DFT results

crystal  system  functional  remark  initial-state energy relative to the isolated neutral site and gas-phase H2 [eV]  ETS − E(site⁰) − E(H2, gas) [eV]  final-state energy on the reaction path, measured from the unreacted neutral site and isolated H2 [eV]
unbroken, regular In-O bond in the vicinity of the a-SiO2-on-a-InGaZnO4 interface (model no. 2)  0.2 Å into the amorphous SiO2 from interface 2, total charge 0, reaction: In-O + H2 → In-H + H-O  HISS  one path at one site in one model; may include a change elsewhere in the stack; not checked against measurements  0.02  1.41  1.07